{"formula": "Ag₂MgGeS₄", "sg": "#82", "case": "nickel-for-magnesium substitution (NiMg)", "xc": "r2SCAN with HSE06 band edges", "remark": "further charges may be stable", "luminescence band width at 300 K for capture of an electron by the defect with charge +1 [eV]": 0.26}
{"formula": "scandium niobate", "sg": "#30", "case": "scandium self-interstitial (Scᵢ)", "xc": "r2SCAN with HSE06 band edges", "remark": "further charges may be stable", "emission FWHM at 300 K for hole capture in charge state +2 [eV]": 0.45}
{"formula": "BaGeOF4", "sg": "Pbcm", "case": "K on Ba's site", "xc": "r2SCAN with HSE06 band edges", "remark": "further charges may be stable", "luminescence band width at 300 K for capture of an electron by the defect with charge 0 [eV]": 0.78}
{"formula": "cubic scandium oxide", "case": "oxygen vacancy defect (VO)", "xc": "HSE06", "emission FWHM at 300 K for hole capture in charge state +1 [eV]": 0.68}